formula & case & theory & remark & result \\
\hline
a 5-atom Zn cluster on Cu(100) & lowest form found, unreacted with the surface & r2SCAN+rVV10 & this method missed its lab check; a larger cell may hold a lower, longer shape & binding energy per atom relative to isolated adatoms (positive = bound) 0.14 eV; energy cost of splitting off one atom as an isolated adatom 0.21 eV; energy per atom above the bulk-metal reference -0.17 eV; average energy per atom needed to remove all atoms of the cluster from the surface to vacuum as free atoms 1.86 eV; energy to split into supported clusters of 3 and 2 atoms 0.18 eV \\
gaseous ZrCl2(OMe)2 & name: dichlorodimethoxozirconium & CCSD(T)//ωB97X-D3(BJ) & not checked against measurements & VIE 10.88 eV; adiabatic ionisation potential (AIP) 10.16 eV; adiabatic electron affinity (EA_a) 0.41 eV; anion vertical detachment energy 1.67 eV \\
amorphous oxide with a metal composition of In:Ga:Zn = 5:1:6 & O atom (bonded to 2 In and 2 Zn; 2.91 Å from the defect) at an O vacancy holding one H (charge -1; as H on metal; the missing O was bonded to 4 In; nearest metals In at 1.5 Å, In at 2.1 Å, In at 2.2 Å, In at 2.5 Å and Zn at 3.7 Å) & HSE06 on r2SCAN geometries & such values missed their lab check; a learned potential made the glass; it may ionize in a larger cell; metals trap two of the electrons, and in HSE06 such forms are almost never as stable as charge +1 & ¹⁷O quadrupolar coupling constant C_Q -3.12 MHz \\
CH$_3$OH* → CH$_2$OH* + H* on Rh(211) precovered with 1.7 hfac nm⁻² & 1.78 nm² cell, hfac: hexafluoroacetylacetonate & r2SCAN+rVV10//rev-vdW-DF2 & the same calculation in rev-vdW-DF2 missed its lab check on clean surfaces' barriers; the layer has a lower arrangement that the search missed; the layer rearranges into a higher form than its reference, and a lower one may exist; the search may have missed a lower arrangement of the layer; any barrier to entering the layer is left out; the slab's lower magnetic state isn't used & transition-state energy referenced to the vapor-phase reactant -0.91 eV \\
aqueous cleavage of the Sn-O bond of Sn(CH3)(OH)2-OSn(OH)2CH3 (a cluster model of a tin-oxo resist) by HO2⁻ (keeping its O-O bond) & with 3 extra explicit water molecules and 1 M etchant, route where the new group first attaches to the metal & ωB97M-V/SMD//B3LYP-D4 & this method missed its lab check; a lower path may exist; the metal has fewer neighbors than in many solids, so may react far more easily than its film; the metal may hold too few waters; ωB97M-V's barriers on metals are below measured ones; forms with a further bridge, which can be much lower, were left out & gas-phase electronic contribution to ΔG‡ at 25 °C 11.2 kJ mol⁻¹; implicit solvation contribution to the free energy barrier at 25 °C 35.4 kJ mol⁻¹; zero-point energy contribution to the Gibbs free energy of activation at 25 °C -16.3 kJ mol⁻¹; ΔH$_{therm}$ contribution to ΔG‡(25 °C) -3.4 kJ mol⁻¹; −TΔS‡ at 25 °C 8.1 kJ mol⁻¹ \\
(001)-oriented polar orthorhombic HfO$_2$ (space group Pca2_1) between short-circuited carbon-terminated TiC(111) electrodes & 8 cation planes thick, rock-salt TiC strained to fit the film, single domain, polarization counted from cubic fluorite & HSE06 band edges on the r2SCAN+rVV10 line-up & this method missed its lab check; an electrode reconstructed; an interface reacted & electron Schottky barrier height with polarization pointing away from the interface 2.22 eV; Schottky barrier for electrons Φ$_{Bn}$ (P toward the contact) 3.41 eV; hole Schottky barrier height with polarization pointing away from the interface 4.02 eV; hole barrier height for polarization directed toward the interface 2.83 eV \\
the transition state for diffusion of N into the Mo/Si-terminated tetragonal MoSi2(110) surface & the most weakly bound atom of an adsorbed layer of 9.3 N atoms/nm² (5 per cell), with the others left on the surface, between its most stable site on the surface and that up to 2.15 Å deep & rev-vdW-DF2 & the layer reconstructs the surface, and other reconstructions may be lower; a whole plane shifted sideways, so it may depend on the slab's size & frequency ν of the softer of the two N vibrations perpendicular to the diffusion path, host held fixed 428 cm^-1; upper transverse-mode frequency of nitrogen in the rigid-lattice approximation 740 cm^-1 \\
polar orthorhombic Hf$_{0.5}$Zr$_{0.5}$O$_2$ (space group Pca2_1) with 9.38% of the cations replaced by Sc and 9.38% by P & at zero stress, single quasirandom Hf$_{13}$Zr$_{13}$Sc$_3$P$_3$O$_{64}$ supercell without domain walls, tensor axes: 1 long axis, 3 along P (P = 0 in fluorite) & LDA & not checked against measurements & e33 -0.44 C/m²; e31 -0.72 C/m²; e32 -1.12 C/m²; e15 0.00 C/m²; e24 0.80 C/m² \\
the reaction Al(C2H5)(MeCp)* → Al(MeCp)* + C2H5* on Al-terminated D023-ZrAl3(110) & - & rev-vdW-DF2 & this method missed its lab check & reaction barrier measured from the adsorbed reactant 0.09 eV \\
excess Co atom in non-crystalline Na$_2$Si$_2$O$_5$ & energetically preferred site of each cell, arithmetic mean over cells & DD-PBE0 on r2SCAN geometries & not checked against measurements; a learned potential made the glass & (3+/2+) defect level above the top of the valence band 1.26 eV; (2+/1+) defect level above the top of the valence band 5.49 eV; (1+/1-) defect level above the top of the valence band 6.23 eV \\
amorphous In-Ga oxide (In:Ga = 2:1) & O atom (neighbours Ga at 1.84 Å (which has 4 O), In at 2.06 Å (5 O), In at 2.10 Å (6 O)), defect-free, quenched sample 8, rearranged to a lower form, 1 eV broadening, energy scale calibrated to ZnO's measured peak & r2SCAN with a full core hole & such values missed their lab check; a learned potential made the glass & O K-edge absorption onset at a cross section of 0.25 Mb 531.80 eV; normalized first moment of the O K-edge XAS spectrum over 528–548 eV 538.65 eV; location of the 1st of 3 maxima in the O K-edge absorption cross-section 533.3 eV; O K-edge NEXAFS peak energy (2nd peak out of 3) 537.8 eV; energy position of peak 3 of 3 in the O K-edge absorption spectrum 543.8 eV \\
α-GaN & (Fe$_\text{Ga}$ + Li$_\text{i}$) complex, charge 0, spin 2, about Cs symmetry, nucleus: N with 1 Li at 1.89 Å, 3 Ga at 1.93 to 1.97 Å and 1 Fe at 2.15 Å, 2.15 Å from the atom with the most spin, mean of 2 alike & HSE06 & - & p-orbital spin population in the atom's PAW sphere 0.024 electrons \\
amorphous oxide with a metal composition of In:Ga:Zn = 3:2:1 & O atom (bonded to 4 In at 2.15 to 2.30 Å), no defects, quench #7 & r2SCAN with semicore states & such values missed their lab check; a learned potential made the glass & ¹⁷O quadrupolar coupling constant C_Q -2.38 MHz \\
Co(tmeda)Cl$_2$ + SiH$_2$Cl$_2$ → CoH(tmeda)Cl + SiHCl$_3$ ligand-transfer reaction in the gas phase & tmeda: tetramethylethylenediamine & transition-state theory with Eckart tunneling on PW6B95-D3(BJ)//ωB97X-D3(BJ) & not checked against measurements & log10 k at 100 °C (high-pressure limit, k in cm³ molecule⁻¹ s⁻¹) -24.9; log10 k at 200 °C (high-pressure limit, k in cm³ molecule⁻¹ s⁻¹) -23.1; log10 k at 300 °C (high-pressure limit, k in cm³ molecule⁻¹ s⁻¹) -21.9; log10 k at 400 °C (high-pressure limit, k in cm³ molecule⁻¹ s⁻¹) -21.0 \\
near-interface Ga vacancy in a pseudomorphic Al$_{0.5}$Ga$_{0.5}$N/GaN(0001) heterostructure & depth 6.2 Å in GaN, interface 1 = Ga-polar (0001) GaN meeting Al$_{0.5}$Ga$_{0.5}$N, 4 N nearest neighbours & HSE06 & one site in one model; the defect moves or rebonds away from this site; this method missed its lab check & Fermi level position above the GaN VBM where the stable charge state changes between +4 and +3 0.18 eV; (+4/+3) charge transition level below the CBM of GaN 3.03 eV; Fermi level position above the Al$_{0.5}$Ga$_{0.5}$N VBM where the stable charge state changes between +4 and +3 0.66 eV; (+4/+3) charge transition level below the CBM of Al$_{0.5}$Ga$_{0.5}$N 3.49 eV; Fermi level position above the GaN VBM where the stable charge state changes between +3 and 0 0.85 eV; (+3/0) charge transition level below the CBM of GaN 2.36 eV \\
adsorbed Si$_2$Cl$_6$ on the Si-terminated (10$\bar{1}$2) surface of NbSi$_2$ at a preadsorbed Si coverage of 13.7 atoms nm⁻² & 1.53 nm² of surface per periodic cell & optB88-vdW//rev-vdW-DF2 & the same calculation in rev-vdW-DF2 missed its lab check on clean surfaces; the layer has a lower arrangement that the search missed & surface binding energy of the adsorbate, E$_b$ (negative if bound) -0.78 eV; adsorption energy difference from the bare surface (positive if weaker) -0.11 eV \\